Simulation summary

compound  symmetry  system  method  elastic strain energy [meV per atom]  stress along the uniaxial loading direction (positive for tension) [GPa]
Ba$_{2}$ZrTiO$_{6}$  P4mm, tetragonal  -1% uniaxial deformation along [100]  PET-MAD-S 1.6 (machine-learned potential)  1.059  -2.471